Calculated properties

crystal & symmetry & functional & result \\
\hline
intermetallic CaIr3Sn7 & R-3c, No. 167 & DFT (r2SCAN) & plasma frequency 2.70 eV; rms Fermi velocity 5.17 ×10⁵ m/s; resistivity times mean free path 36.5 ×10⁻¹⁶ Ω m²; lowest plasma frequency 1.78 eV; highest plasma frequency 3.06 eV; resistivity times mean free path along best axis 28.8 ×10⁻¹⁶ Ω m² \\
Ba2InTiO6 & Fm-3m & DFT (r2SCAN) & highest NQR line (O) 0.611 MHz \\